HSE06+D3 gives Hg₃As₂BrCl (P1, no. 1) a volume of 30.4 Å^3/atom.
PBEsol gives CdCl₃ (C2, no. 5) a volume of 32.2 Å^3/atom.